Computed values

Formula	Space group	Theory	Remark	E_form [eV atom⁻¹]	experimental value
Hf6Al3C2N	C2/m	rev-vdW-DF2	doubtful: it includes the strain energy of another functional's geometry	-0.87	-
tetragonal titanium copper germanide Ti2CuGe	P4/mmm, no. 123	r²SCAN	-	-0.39	-
fluorite-type SrCl2	-	PET-MAD-S 1.6 (machine-learned potential)	-	-2.88	formation enthalpy = -828.9 kJ/mol (cubic, 298 K)
rhombohedral scandium selenide Sc2Se3	R-3, no. 148	LDA	-	-1.72	-